Calculated properties

An O atom (of a hydroxyl; neighbours In at 2.24 Å (which has 6 O), In at 2.25 Å (6 O), In at 2.25 Å (5 O); H at 0.977 Å; 0.98 Å from the defect) at interstitial H (charge +1; as a hydroxyl; nearest metals In at 2.8 Å, In at 2.8 Å, Ga at 2.8 Å, In at 2.9 Å and Ga at 2.9 Å) in reduced-density amorphous InGaZnO4 (ρ = 4.75 g cm⁻³) was studied in r²SCAN ΔSCF (remark: a learned potential made the glass; without the cell's charged background, about 0.2 eV higher per unit of positive charge), where its core-level O 1s binding-energy shift (relative to its element's mean in the defect-free film) equals 1.74 eV.